At the DFT (PBEsol) level, the (110) facet of In2RhIr (#225) (11.3 Å thick) shows an electronic density of states near the Fermi level (within about 0.2 eV) of 0.457 states/eV per atom.